Computed values

Formula & Case & Functional & Remark & σ$_{max}$ (total electron-impact ionization) [Å²] & Electron energy at the ionization cross section maximum [eV] \\
\hline
gaseous Cu(acac)(N2) & name: (acetylacetonato)(dinitrogen)copper & binary-encounter-Bethe (BEB) theory on Hartree-Fock orbitals with an ωB97M-V threshold & not checked against measurements; Hartree-Fock's electronic state may differ from DFT's & 18.7 & 95 \\
gaseous CrO2I2 & name: diiododioxochromium & binary-encounter-Bethe (BEB) theory on Hartree-Fock orbitals with an ωB97M-V threshold & not checked against measurements; its ionization threshold is unsure; Hartree-Fock's electronic state may differ from DFT's & 14.3 & 70 \\
gaseous Ir(dmae) & name: (2-dimethylaminoethoxo)iridium & binary-encounter-Bethe (BEB) theory on Hartree-Fock orbitals with an ωB97M-V threshold & not checked against measurements; Hartree-Fock's electronic state may differ from DFT's & 22.2 & 74 \\
gaseous FeCl2(CO)2 & name: dicarbonyldichloroiron & binary-encounter-Bethe (BEB) theory on Hartree-Fock orbitals with an ωB97M-V threshold & not checked against measurements; Hartree-Fock's electronic state may differ from DFT's & 14.1 & 82 \\